We ran DFT-LDA on wurtzite-type GaN with beryllium substituted on 4.17% and tin on 4.17% of the cation sites (unstressed, disorder represented by a single Ga$_{44}$Be$_{2}$Sn$_{2}$N$_{48}$ quasirandom cell) (remark: not checked against measurements) and found that its piezoelectric coupling coefficient k$_{t}$^2 is 1.7 %.
When yttrium-doped wurtzite AlN (16.7% of cation sites) ((0001) epitaxial film, 0% biaxial strain, alloy modeled by one Al$_{40}$Y$_{8}$N$_{48}$ SQS) is calculated with GGA-PBEsol (remark: the same calculation in r2SCAN+rVV10 missed its lab check), the piezoelectric coupling coefficient k$_{t}$^2 is 11.3 %.